Computed values

r2SCAN gives BaBi2O6 (P-31m) a total magnetic moment per atom of 0.00 μB/atom.
r2SCAN+rVV10 predicts that Bi2Cu2O5 (No. 15) has a total magnetic moment per atom of 0.00 μB/atom.
r2SCAN+rVV10 predicts that Y2CoSe4 (No. 227) has a total magnetic moment per atom of 0.00 μB/atom.
r2SCAN+rVV10 predicts that ThOTe (P4/nmm) has a total magnetic moment per atom of 0.00 μB/atom.
r2SCAN+rVV10 gives ZnHfRuO6 (No. 113) (remark: the magnetic order is undecided) a total magnetic moment per atom of 0.22 μB/atom.
r2SCAN gives Pb2PoS (R-3m) a total magnetic moment per atom of 0.00 μB/atom.
r2SCAN+U predicts that NaMnCrO4 (No. 74) has a total magnetic moment per atom of 0.86 μB/atom.
r2SCAN gives TiNi5Ge (No. 139) (remark: the magnetic order is undecided) a total magnetic moment per atom of 0.01 μB/atom.
r2SCAN gives LaSc3InN5 (P4mm) a total magnetic moment per atom of 0.00 μB/atom.
r2SCAN gives SrRu3Sb3 (No. 176) a total magnetic moment per atom of 0.00 μB/atom.
r2SCAN+rVV10 predicts that Zn2Al2PN5 (No. 7) has a total magnetic moment per atom of 0.00 μB/atom.
r2SCAN gives AlGe3N5 (No. 12) a total magnetic moment per atom of 0.00 μB/atom.